crystal	case	theory	remark	result
*CH3NCH → *CH3N + *CH on the Al-terminated (10-11) facet of Ni2Al3	-	r2SCAN+rVV10//rev-vdW-DF2	not checked against measurements	reaction energy (each species adsorbed separately) -1.31 eV
decomposition of adsorbed HCO to adsorbed CH and adsorbed O on silicon-terminated Mo3Si(110) with 17.7 preadsorbed silicon atoms per square nanometer	1.35 nm² of surface per periodic cell	RPBE//rev-vdW-DF2	not checked against measurements; the surface itself rearranges; an adsorbed state may be short-lived; the search may have missed a lower arrangement of the layer	reaction energy (each species adsorbed separately) -1.82 eV
β-Ga2O3(010), hydroxylated, terminal OH 5.8 nm⁻², bridging OH 5.8 nm⁻²	reaction O-H* + O-ZnEt* → (O)2Zn* + C2H6 (later ligand exchange; following O-H* + ZnEt2 → O-ZnEt* + C2H6; the grafted Zn is bonded to one O and two OH of the surface), cell cross-section 1.37 nm² parallel to the surface	ωB97M-V//r2SCAN+rVV10	not checked against measurements	reaction energy (to the separated products) 0.02 eV; reaction energy (to the adsorbed products, before desorption) -0.37 eV; desorption energy of the gaseous product 0.39 eV
the reaction Ti(CH3CH(CH3)O)(NH3)* → Ti(CH3CH(CH3)OH)(NH2)* on N/Ti-terminated TiN(100)	-	optB88-vdW//rev-vdW-DF2	this method puts whole depositions too far uphill	reaction energy (each species adsorbed separately) 0.92 eV
reaction Rh(cod)(Cp)* → Rh(Cp)* + cod* on Rh(100)	cod: 1,5-cyclooctadiene	r2SCAN+rVV10//rev-vdW-DF2	this method puts whole depositions too far uphill	reaction energy (each species adsorbed separately) -1.91 eV
dissociation of adsorbed CH3CH2CH3 into adsorbed CH3CH2CH2 and H on Ir(100)	-	r2SCAN+rVV10//rev-vdW-DF2	not checked against measurements	reaction energy (each species adsorbed separately) -0.52 eV
Si2H6(a) → SiH3SiH2(a) + H(a) on Si-terminated t-MoSi2(112) predosed to a coverage of 5.6 I atoms/nm²	1.24 nm² of surface per periodic cell	rev-vdW-DF2	not checked against measurements; the surface itself rearranges; the layer rearranges into a higher form than its reference, and a lower one may exist; the search may have missed a lower arrangement of the layer	reaction energy (each species adsorbed separately) -0.06 eV
reaction Hf(CH3O)(MeCp)2(CH3)* → Hf(CH3O)(MeCp)2* + CH3* on Si-terminated HfSi(210) (axes b < c < a)	-	r2SCAN+rVV10//rev-vdW-DF2	this method puts whole depositions too far uphill	reaction energy (each species adsorbed separately) -0.27 eV
the reaction CHCC* → CHC* + C* on Al-terminated NiAl(100)	-	RPBE//rev-vdW-DF2	not checked against measurements	reaction energy (each species adsorbed separately) 0.04 eV
reaction Zr(MeCp)* → Zr* + (MeCp)* on Al-terminated D023-ZrAl3(110)	-	r2SCAN+rVV10//rev-vdW-DF2	this method puts whole depositions too far uphill	reaction energy (each species adsorbed separately) 2.03 eV
Si3H8(ads) → SiH3SiH2(ads) + SiH3(ads) on the Si-terminated (111) surface of CoSi2 at a CO precoverage of 3.6 nm⁻²	1.12 nm² of surface per periodic cell	rev-vdW-DF2	not checked against measurements; an adsorbed state may be short-lived	reaction energy (each species adsorbed separately) -0.91 eV
OH-functionalized amorphous SiO2 (4.1 groups/nm²)	reaction O-H* + O-PO(OMe)2* → (O)2PO(OMe)* + MeOH (later ligand exchange; following O-H* + PO(OMe)3 → O-PO(OMe)2* + MeOH; the grafted P is bonded to one O of the surface), calculated in a cell of 1.45 square nanometers	HSE06-D3(BJ)//r2SCAN+rVV10 with a CCSD(T) cluster correction	not checked against measurements; one patch of a glass that a learned potential made	reaction energy (to the separated products) 0.81 eV; reaction energy (to the adsorbed products, before desorption) 0.47 eV; desorption energy of the gaseous product 0.34 eV